HISS predicts that a germanium dangling bond back-bonded to three germanium atoms near the interface of GeO<sub>2</sub> with Ge(001) (1.5 Å into the Ge from interface 2, total charge +1, reaction: Ge-H + H on an anion → bare Ge + H2) (remark: one path at one site in one model; the reactants have a lower arrangement; not checked against measurements) has an activation energy of the forward reaction of 0.96 eV.

RPBE predicts that an N dangling bond (backed by two Si) near the interface of nitrided SiO2 on Si0.75Ge0.25(110) strained to Si (0.3 Å into the amorphous SiO2 from interface 2, total charge 0, reaction: N-H → bare N + H in a nearby bond) (remark: one path at one site in one model; the bonds that change differ from those named; not checked against measurements) has an activation energy of the forward reaction of 2.91 eV, a backward barrier of 2.31 eV and a ΔE<sub>rxn</sub> of 0.60 eV.

r²SCAN predicts that a defect-free In-O bonding site near the interface of an a-SiO<sub>2</sub> film on a-InGaZnO<sub>4</sub> (model 2) (0.2 Å into the amorphous SiO2 from interface 2, total charge 0, reaction: In-O + H2 → In-H + H-O) (remark: one path at one site in one model; may include a change elsewhere in the stack; not checked against measurements) has an activation energy of the forward reaction of 1.32 eV, a backward barrier of 0.17 eV and a ΔE<sub>rxn</sub> of 1.15 eV.

r2SCAN+rVV10 predicts that a regular Si-N bond near the interface of nitrided SiO2 on Si(001) (1.5 Å into the amorphous SiO2 from interface 1, total charge 0, reaction: Si-N + H2O → Si-OH + H-N) (remark: one path at one site in one model; not checked against measurements) has an activation energy of the forward reaction of 1.16 eV, a backward barrier of 0.95 eV and a ΔE<sub>rxn</sub> of 0.21 eV.

r²SCAN predicts that near-interface oxygen vacancy in a-HfO<sub>2</sub>/a-InGa<sub>3</sub>Zn<sub>2</sub>O<sub>8</sub> (1.0 Å into the amorphous HfO2 from interface 1, total charge +1, reaction: H in the O vacancy → the vacancy + H on a nearby anion) (remark: one path at one site in one model; not checked against measurements) has an activation energy of the forward reaction of 2.50 eV.

r²SCAN predicts that a •Si≡O_3 centre near the polar-face 4H-SiC/SiO<sub>2</sub> interface (4.6 Å into the amorphous SiO2 from interface 1, the Si face, (0001), of 4H-SiC against SiO2, total charge 0, reaction: Si-H → bare Si + H on a nearby anion) (remark: one path at one site in one model; the same calculation in HSE06 missed its lab check) has an activation energy of the forward reaction of 3.64 eV, a backward barrier of 1.24 eV and a ΔE<sub>rxn</sub> of 2.40 eV.

r²SCAN gives a Si dangling bond (backed by one Ge, one O and one Si) near the interface of HfO2/SiO2 on Si0.75Ge0.25(001) strained to Si (0.6 Å into the Si0.75Ge0.25 from interface 1, the upper (001) face of Si0.75Ge0.25 against SiO2, total charge 0, reaction: Si-H + HF → Si-F + H2) (remark: one path at one site in one model; not checked against measurements) an activation energy of the forward reaction of 0.75 eV, a backward barrier of 2.36 eV and a ΔE<sub>rxn</sub> of -1.62 eV.

RPBE predicts that a near-interface N dangling bond with three Ga back bonds for SiO<sub>2</sub> on polar-oriented GaN (0.8 Å into the GaN from interface 2, the N face, (000-1), of GaN against SiO2, total charge 0, reaction: N• + H2 → N-H + H) (remark: one path at one site in one model; the reactants have a lower arrangement; no saddle lies above both ends; not checked against measurements) has an activation energy of the forward reaction of 0.00 eV.